compound; space group; functional; remark; result
tetragonal MgGeP₂; No. 115; r2SCAN meta-GGA; -; "largest thickness-shear coupling k² 0.2 %; maximum clamped-film piezoelectric constant e31,f 0.11 C m⁻²; max. energy harvesting FoM 0.12 GPa"
hexagonal Ca₃La₃(BO₃)₅; No. 186; r2SCAN meta-GGA; signs depend on the cell's orientation; "r13 Pockels coefficient 0.35 pm/V; r33 Pockels coefficient -0.31 pm/V; r51 Pockels coefficient -0.21 pm/V"
monoclinic InSb₂Se; No. 12; HSE06+SOC; -; "zero-doping Seebeck coefficient at 300 K in the third most conductive principal direction -4 μV K⁻¹; zero-doping Seebeck coefficient at 600 K in the third most conductive principal direction -13 μV K⁻¹; zero-doping Seebeck coefficient at 900 K in the third most conductive principal direction -9 μV K⁻¹"
tetragonal HfTaN (hafnium tantalum nitride); No. 129; r2SCAN meta-GGA; -; computed band gap with SOC 0.00 eV